DFT results

[GGA-PBEsol] ordered MoGe0.5Si1.5 (P4mm, #99), Ga_Ge center, 1 in 4: DOS within ~0.4 eV of E_F = 0.222 states/eV per atom
[DFT-LDA] NbCs2ClI5 (I4mm, #107), K_Cs center, 25% K: DOS within ~0.4 eV of E_F = 0.782 states/eV per atom
[r²SCAN+rVV10] Sn2Ag8Mg (C2/m, #12): DOS within ~0.4 eV of E_F = 0.261 states/eV per atom
[rev-vdW-DF2] Pt2TaSSe5 (P3m1, #156), Sb_S center, 1 in 4: DOS within ~0.4 eV of E_F = 0.318 states/eV per atom
[r²SCAN] Ga6N3As2Sb (Cm), Fe substituting for Ga (site 4 of 6), 1 in 18: DOS within ~0.4 eV of E_F = 0.061 states/eV per atom, spin polarisation near the Fermi level = -27.75 %, total spin magnetic moment of the cell = 3.757 Bohr magnetons, largest local magnetic moment (spin contribution) = 3.237 Bohr magnetons
[r²SCAN+SOC] Cu9Zr2Y (R-3m, #166), neutral Va_Cu center (site 2 of 3), 36-atom cell: DOS within ~0.4 eV of E_F = 0.701 states/eV per atom
[GGA-PBEsol] Zr5BSn3 (P63/mcm), neutral Zr vacancy (17-fold site), 36-atom cell: DOS within ~0.4 eV of E_F = 0.654 states/eV per atom
[optB88-vdW] B20 nickel monosilicide: DOS within ~0.4 eV of E_F = 0.346 states/eV per atom
[r²SCAN] Rh10CrV (Cm, #8): DOS within ~0.4 eV of E_F = 1.110 states/eV per atom, ΔH_mix relative to CrRh5 (P-62m) and VRh5 (P-62m) = -2.407 meV per atom
[r²SCAN-L] CaAu4Al8Si (P4mm), neutral Au vacancy (site 3 of 4), 28-atom cell: DOS within ~0.4 eV of E_F = 0.296 states/eV per atom
[r²SCAN] BiY6Se5 (C2/m, #12): DOS within ~0.4 eV of E_F = 0.436 states/eV per atom
[HSE12] PbLa5SiO12 (C2, #5): DOS within ~0.4 eV of E_F = 0.262 states/eV per atom